First-principles data

Calculations on a short-circuited IrAl(110)/Hf0.5Zr0.5O2(001)/IrAl(110) capacitor with a ferroelectric Pca2_1 film (8 cation planes thick, ordered alloy, CsCl-type IrAl strained to fit the film, abrupt single-domain model, polarization counted from cubic fluorite, polarized from bottom to top, with one O moved from the film's outermost layer into the electrode at the bottom interface, one per 79 Å², neutral cell) with r2SCAN+rVV10 (remark: not checked against measurements) yield a vacancy–O NN distance in the optimized structure of 2.46 Å, a vacancy–Ir NN distance in the optimized structure of 2.04 Å, a vacancy–Hf NN distance in the optimized structure of 2.08 Å, a vacancy–Al NN distance in the optimized structure of 1.70 Å, a distance from the moved O to the nearest O (after relaxation) of 2.98 Å and a distance from the moved O to the nearest Ir (after relaxation) of 2.02 Å.